Computed values

1. Nb5Se8 (0001) surface (No. 194), slab: large: DFT-r2SCAN Ead of H using r²SCAN -0.52 eV
2. Ba2Ni2Sn3Sb (001) surface (No. 51), slab: large: DFT-r2SCAN Ead of H using r²SCAN -0.11 eV, CO adsorption energy (r2SCAN) -0.35 eV, r2SCAN adsorption energy of H relative to that of CO 0.24 eV
3. VTe3 (010) surface (No. 63): DFT-r2SCAN Ead of H using r²SCAN 0.57 eV
4. Pa2Ta4Al7 (0001) surface (No. 166), slab: large: DFT-r2SCAN Ead of H using r²SCAN -0.47 eV
5. FeB (iron monoboride) (No. 166), (10-11) facet, slab: large: DFT-r2SCAN Ead of H using r²SCAN -0.48 eV
6. PtPb (10-10) surface (No. 194): DFT-r2SCAN Ead of H using r²SCAN -0.38 eV, CO adsorption energy (r2SCAN) -1.17 eV, r2SCAN adsorption energy of H relative to that of CO 0.79 eV
7. Ni3ZnB2 (001) surface (No. 12), slab: large: DFT-r2SCAN Ead of H using r²SCAN -0.23 eV, CH3 adsorption energy (r2SCAN) 0.45 eV, r2SCAN adsorption energy of H relative to that of CH3 -0.67 eV
8. YNi4Zn (111) surface (No. 216): DFT-r2SCAN Ead of H using r²SCAN -1.02 eV, Ead of N using r²SCAN -1.15 eV, difference in adsorption energies (H minus N) at the r²SCAN level 0.13 eV
9. L21 Co2TiAl (110) surface, slab: large: DFT-r2SCAN Ead of H using r²SCAN -1.01 eV, Ead of N using r²SCAN -1.88 eV, difference in adsorption energies (H minus N) at the r²SCAN level 0.87 eV
10. CoNi3Sb4 (001) surface (No. 51), slab: large: DFT-r2SCAN Ead of H using r²SCAN -0.31 eV, Ead of S using r²SCAN -0.60 eV, difference in adsorption energies (H minus S) at the r²SCAN level 0.29 eV
11. Ru7Nb3O20 (010) surface (No. 35), slab: large: DFT-r2SCAN Ead of H using r²SCAN -0.39 eV
12. HfNi3Cu2 (R3m), (0001) surface, slab: large: DFT-r2SCAN Ead of H using r²SCAN -0.87 eV, Ead of N using r²SCAN -0.87 eV, difference in adsorption energies (H minus N) at the r²SCAN level 0.00 eV
13. SnMoO2 (001) surface (No. 12): DFT-r2SCAN Ead of H using r²SCAN -0.30 eV, OH adsorption energy (r2SCAN) 0.02 eV, r2SCAN adsorption energy of H relative to that of OH -0.33 eV
14. Au2CrAl (100) surface (No. 139), slab: large: DFT-r2SCAN Ead of H using r²SCAN -0.07 eV, CO adsorption energy (r2SCAN) -1.12 eV, r2SCAN adsorption energy of H relative to that of CO 1.06 eV
15. BaRhPd7Bi24 (10-11) surface (No. 146), slab: large: DFT-r2SCAN Ead of H using r²SCAN 0.15 eV, CO adsorption energy (r2SCAN) -0.68 eV, r2SCAN adsorption energy of H relative to that of CO 0.83 eV
16. Ti2ZnO (150) surface (No. 63): DFT-r2SCAN Ead of H using r²SCAN -0.84 eV, OH adsorption energy (r2SCAN) -1.90 eV, r2SCAN adsorption energy of H relative to that of OH 1.07 eV